DFT-r2SCAN predicts that RuSc₁₆Bi₁₅S₄₈ [No. 146] (remark: the magnetic order is undecided) has a site magnetic moment (max.) of 3.09 μ_B, a μ_0M_s of 0.03 T and an energy by which FM order is favored over the best competing order of -1 meV per magnetic atom.
r2SCAN+U gives V₁₀Ca₃O₂₅ [No. 1] (remark: the magnetic order is undecided) a site magnetic moment (max.) of 0.69 μ_B, a μ_0M_s of 0.15 T and an energy by which FM order is favored over the best competing order of 0.0 meV per magnetic atom.